tetragonal CdHg<sub>2</sub>STe<sub>2</sub> (I-4m2, No. 119) by PET-MAD-S 1.6 (machine-learned potential) => heat of formation -0.32 eV atom⁻¹